DFT results

reaction Ru(Me-amd)2(CO)2* → Ru(CH3NC(CH3)NCH2)(Me-amd)(CO)2* + H* on Ru(0001), Me-amd: N,N'-dimethylacetamidinate
functional: RPBE//rev-vdW-DF2
remark: this method puts whole depositions too far uphill
reaction energy (each species adsorbed separately): -1.03 eV